DFT results

MACE-MPA-0 (machine-learned potential) run on InAl4NAs4 (Imm2) (remark: without LO-TO splitting) finished: highest Γ-point phonon frequency = 421 1/cm
PET-MAD-S 1.6 (machine-learned potential) run on tetragonal RuIn3 (P42/mnm, No. 136) (remark: without LO-TO splitting) finished: highest Γ-point phonon frequency = 242 1/cm
r2SCAN+D3(BJ)-ATM run on monoclinic Sr2GeO4 (P21/m, No. 11), under 2 GPa pressure (remark: without LO-TO splitting) finished: highest Γ-point phonon frequency = 762 1/cm
PET-OMat-S (machine-learned potential) run on K2Li2SeTe (P4mm), +2.4% uniaxial strain along [110], other dimensions held (remark: without LO-TO splitting) finished: highest Γ-point phonon frequency = 329 1/cm
MACE-MPA-0 (machine-learned potential) run on In4Al3P2Sb5 (R3m), on the lattice of In4Al3As2Sb5 (remark: without LO-TO splitting) finished: highest Γ-point phonon frequency = 365 1/cm
DFT (PBEsol) run on tetragonal Ru2CuAl (P4/mmm, No. 123) (remark: without LO-TO splitting) finished: highest Γ-point phonon frequency = 353 1/cm
DFT (PBEsol) run on cubic YZrInGa (F-43m, No. 216) (remark: without LO-TO splitting) finished: highest Γ-point phonon frequency = 171 1/cm
DFT (PBEsol) run on BaAsF (Cmcm), -2% biaxial strain in the (001) plane (remark: without LO-TO splitting) finished: highest Γ-point phonon frequency = 261 1/cm
DFT (r2SCAN) run on rhombohedral FeCr2SnO6 (R3, No. 146) (remark: without LO-TO splitting) finished: highest Γ-point phonon frequency = 625 1/cm
hybrid DFT (HSE06) run on Cu2Al2SeS3 (C2), +2% uniaxial strain along [010] (remark: without LO-TO splitting) finished: highest Γ-point phonon frequency = 435 1/cm
MACE-MPA-0 (machine-learned potential) run on tetragonal Sr2TaO4 (I4/mmm, No. 139), under 2 GPa pressure (remark: without LO-TO splitting) finished: highest Γ-point phonon frequency = 595 1/cm
SevenNet-l3i5+D3(BJ) (machine-learned potential) run on triclinic Gd3CuO6 (P-1, No. 2) (remark: without LO-TO splitting) finished: highest Γ-point phonon frequency = 605 1/cm
DFT (r2SCAN) run on tetragonal Sc8Zr2ZnHg (I4/mmm, No. 139), uniaxial ε_[110] = +2%, ε_⊥ = 0 (remark: without LO-TO splitting) finished: highest Γ-point phonon frequency = 221 1/cm
DFT (PBEsol) run on LaSc2Ga2 (I4/mmm) (remark: without LO-TO splitting) finished: highest Γ-point phonon frequency = 235 1/cm
DFT (r2SCAN) run on tetragonal CaCrMnP2 (I-4m2, No. 119) (remark: doubtful: it relaxed to a cell whose proportions differ from the given one's by over 8%; without LO-TO splitting) finished: highest Γ-point phonon frequency = 384 1/cm
DFT (PBEsol) run on RbLuTe2 (P63/mmc) (remark: without LO-TO splitting) finished: highest Γ-point phonon frequency = 156 1/cm
hybrid DFT (HSE06) run on LaSc2Mg3 (P4/mmm) (remark: without LO-TO splitting) finished: highest Γ-point phonon frequency = 263 1/cm
PET-OMat-S (machine-learned potential) run on YZr4O9 (P1), at 5 GPa (remark: without LO-TO splitting) finished: highest Γ-point phonon frequency = 611 1/cm
DFT (PBEsol) run on tetragonal YZn2Al2 (I4/mmm, No. 139) (remark: without LO-TO splitting) finished: highest Γ-point phonon frequency = 305 1/cm
DFT (r2SCAN) run on trigonal CoNi2In2 (P3m1, No. 156) (remark: doubtful; without LO-TO splitting) finished: highest Γ-point phonon frequency = 244 1/cm
MACE-MPA-0 (machine-learned potential) run on tetragonal Sr2IrAgC (P4/mmm, No. 123) (remark: without LO-TO splitting) finished: highest Γ-point phonon frequency = 635 1/cm
DFT (PBEsol) run on C54 TiSi2 (Fddd), +2.4% uniaxial strain along [100] (remark: without LO-TO splitting) finished: highest Γ-point phonon frequency = 435 1/cm
r2SCAN+rVV10 run on monoclinic CoC2N2S2 (C2/m, No. 12), under 2 GPa pressure (remark: without LO-TO splitting) finished: highest Γ-point phonon frequency = 2182 1/cm
DFT (PBEsol) run on ScInN2 (I41/amd) (remark: without LO-TO splitting) finished: highest Γ-point phonon frequency = 506 1/cm
DFT (r2SCAN) run on trigonal Cu2TiAs2 (P-3m1, No. 164) (remark: without LO-TO splitting) finished: highest Γ-point phonon frequency = 224 1/cm
rVV10 run on BaBi2O4 (R-3m) (remark: without LO-TO splitting) finished: highest Γ-point phonon frequency = 633 1/cm
PET-OMAD-S (machine-learned potential) run on cubic TiTaNb2 (Fm-3m, No. 225), at the lattice parameters of TiTaMo2 (remark: without LO-TO splitting) finished: highest Γ-point phonon frequency = 247 1/cm
DFT (PBEsol) run on tetragonal Mg3IrAu2 (P4/mmm, No. 123) (remark: without LO-TO splitting) finished: highest Γ-point phonon frequency = 312 1/cm
DFT (r2SCAN) run on Zn2C (P63/mmc), on the lattice of Al2C (remark: without LO-TO splitting) finished: highest Γ-point phonon frequency = 494 1/cm
SOGGA run on tetragonal Au2CuZn (P4/mmm, No. 123) (remark: without LO-TO splitting) finished: highest Γ-point phonon frequency = 184 1/cm
DFT (r2SCAN) run on rhombohedral HfSi5C6 (R3, No. 146), biaxially strained by +3% in the (0001) plane, cell otherwise fixed (remark: without LO-TO splitting) finished: highest Γ-point phonon frequency = 819 1/cm
DFT (r2SCAN) run on NaSrCdBi (F-43m) (remark: without LO-TO splitting) finished: highest Γ-point phonon frequency = 131 1/cm